{"formula": "bare W(110)", "case": "reaction [C2H5O]* + MoF6 → F* + [C2H5O]MoF5* at a full inhibitor layer of ethanol (bound by EtOH → C2H5O* + ½ H2; 6.7 per nm²), less one molecule per cell,, 1.48 nm² cell", "xc": "optB88-vdW//r2SCAN+rVV10", "remark": "not checked against measurements; other bonds change too; the reference layer relaxed to a lower form; the top is only an upper limit; the top may be a constrained point on the way into the layer", "transition-state energy (relative to the separated reactants) [eV]": -0.75}
{"formula": "amorphous HfO2 with 6.7 OH per 100 Å² of surface", "case": "reaction O-H* + Hf(NMe2)4 → O-Hf(NMe2)3* + HNMe2 (Hf(NMe2)4 = tetrakis(dimethylamido)hafnium) at a full inhibitor layer of benzoic acid (bound by PhCOOH + OH* → C7H5O2* + H2O; 5.0 per nm²), 1.19 nm² surface unit cell", "xc": "rev-vdW-DF2//r2SCAN+rVV10", "remark": "not checked against measurements; from a constrained structure, not a true saddle; one patch of a glass that a learned potential made", "transition-state energy (relative to the separated reactants) [eV]": 8.69, "activation barrier (from the adsorbed state) [eV]": 9.34, "shift of the transition-state energy by the inhibitor (inhibited less uninhibited surface, each at its best site) [eV]": 10.36}